Simulation summary

orthorhombic W2F5 (Imma) / r2SCAN (remark: doubtful: a missing or small moment may come from starting with too little spin, or none) / electronic density of states near the Fermi level (within about 0.4 eV) 0.835 states/eV per atom
trigonal TaNbC2 (P3m1), in the TaNbN2 lattice / PBE / electronic density of states near the Fermi level (within about 0.4 eV) 0.319 states/eV per atom
monoclinic RuCoPd2Si8 (P2/m) / PBEsol / electronic density of states near the Fermi level (within about 0.4 eV) 0.293 states/eV per atom
monoclinic WGeSi (Cm), uniaxial strain ε = -3% along [010] / r2SCAN / electronic density of states near the Fermi level (within about 0.4 eV) 0.171 states/eV per atom / strain-induced change in total energy 15.48 meV/atom / axial stress under uniaxial loading (tensile positive) -11.39 GPa
monoclinic TiNiSi4 (P2/c) / LDA / electronic density of states near the Fermi level (within about 0.4 eV) 0.350 states/eV per atom
Hf3TiAl2C2 (P-3m1) / PBE / electronic density of states near the Fermi level (within about 0.4 eV) 0.351 states/eV per atom
trigonal W2MoHfS8 (P3m1) / optB88-vdW / electronic density of states near the Fermi level (within about 0.4 eV) 0.106 states/eV per atom
orthorhombic HfZrW2O8 (C222) / SCAN (remark: doubtful) / electronic density of states near the Fermi level (within about 0.4 eV) 0.387 states/eV per atom
monoclinic In5GaSb6 (C2/m), under 0.5 GPa / r2SCAN / electronic density of states near the Fermi level (within about 0.4 eV) 0.509 states/eV per atom
orthorhombic CrFe2 (Fmmm), (001)-plane biaxial strain: +1% / r2SCAN / electronic density of states near the Fermi level (within about 0.4 eV) 0.767 states/eV per atom / maximum local spin moment 2.432 μ_B
trigonal Hf4ZrNbN6 (P3m1), (0001)-plane biaxial strain: -3% / PBE / electronic density of states near the Fermi level (within about 0.4 eV) 0.310 states/eV per atom / strain-induced change in total energy 32.29 meV/atom / mean in-plane normal stress in the tension-positive convention -15.48 GPa
tetragonal CoNi4Si10 (I4/m), [001]–[100] shear strain: +3% / r2SCAN / electronic density of states near the Fermi level (within about 0.4 eV) 0.201 states/eV per atom / strain-induced change in total energy 4.273 meV/atom / τ_shear 3.638 GPa
tetragonal tin (P4/nmm), uniaxial strain ε = +1% along [001] / PBEsol / electronic density of states near the Fermi level (within about 0.4 eV) 0.514 states/eV per atom / maximum zone-centre vibrational frequency of the computational cell 108.5 cm-1 / strain-induced change in total energy 17.26 meV/atom / axial stress under uniaxial loading (tensile positive) -3.521 GPa
trigonal Fe6SnPb2Si3 (P3m1) / PBEsol / electronic density of states near the Fermi level (within about 0.4 eV) 0.976 states/eV per atom / spin polarization near EF -53.73 % / maximum local spin moment 1.240 μ_B
Y3Ga8 (Immm) / r2SCAN / electronic density of states near the Fermi level (within about 0.4 eV) 0.268 states/eV per atom
monoclinic Mn2Rh2SbBi3 (Pm) / RPBE / electronic density of states near the Fermi level (within about 0.4 eV) 0.514 states/eV per atom / maximum local spin moment 3.748 μ_B
hexagonal MgCo6Ge6 (P6/mmm), uniaxial strain ε = +3.6% along [11-20] / PBEsol / electronic density of states near the Fermi level (within about 0.4 eV) 0.630 states/eV per atom / strain-induced change in total energy 12.30 meV/atom / axial stress under uniaxial loading (tensile positive) 8.616 GPa
cubic CuCo5S8 (F-43m) / PBE / electronic density of states near the Fermi level (within about 0.4 eV) 0.567 states/eV per atom
monoclinic Sr4SbNbO8 (C2/m) / PBE (remark: doubtful) / electronic density of states near the Fermi level (within about 0.4 eV) 0.137 states/eV per atom
trigonal AlTa3Co8 (P3m1) / LDA / electronic density of states near the Fermi level (within about 0.4 eV) 1.222 states/eV per atom / spin polarization near EF -1.48 % / maximum local spin moment 0.065 μ_B
C14 TaCr2 / PBE / electronic density of states near the Fermi level (within about 0.4 eV) 0.977 states/eV per atom
monoclinic Ta7NbC8 (C2/m), (001)-plane biaxial strain: +1% / r2SCAN+D3(BJ) / electronic density of states near the Fermi level (within about 0.4 eV) 0.314 states/eV per atom
orthorhombic PdNiAg2 (Pmmm), spins antiparallel between neighbouring (100) planes / PBEsol (remark: doubtful) / electronic density of states near the Fermi level (within about 0.4 eV) 1.005 states/eV per atom
orthorhombic HfZrTi2Ge4Si4 (C222), uniaxial strain ε = +1.5% along [010] / WC / electronic density of states near the Fermi level (within about 0.4 eV) 0.376 states/eV per atom
monoclinic WMo2N3 (C2/m) / LDA / electronic density of states near the Fermi level (within about 0.4 eV) 0.470 states/eV per atom
hexagonal Fe2SnPb (P-6m2) / PBE / electronic density of states near the Fermi level (within about 0.4 eV) 0.836 states/eV per atom / spin polarization near EF -24.08 % / maximum local spin moment 1.974 μ_B
tetragonal Co3Pt2Si10 (I4/mmm) / LDA / electronic density of states near the Fermi level (within about 0.4 eV) 0.234 states/eV per atom
rhombohedral Lu2Pt8GaSb (R3m) / SCAN (remark: doubtful: the average over energy may be far from the value at the Fermi level itself, and can even change the other way) / electronic density of states near the Fermi level (within about 0.4 eV) 0.382 states/eV per atom
monoclinic Zr3TaS8 (P2/m) / SCAN (remark: doubtful: the average over energy may be far from the value at the Fermi level itself, and can even change the other way) / electronic density of states near the Fermi level (within about 0.4 eV) 0.265 states/eV per atom
hexagonal tungsten trisulfide (P6/mmm) / PBE / electronic density of states near the Fermi level (within about 0.4 eV) 0.539 states/eV per atom
trigonal TaVCN (P31m), uniaxial strain ε = +1.5% along [11-20] / revTPSS / electronic density of states near the Fermi level (within about 0.4 eV) 0.624 states/eV per atom
orthorhombic VTaGe4 (Pmc21) / LDA+SOC / electronic density of states near the Fermi level (within about 0.4 eV) 0.583 states/eV per atom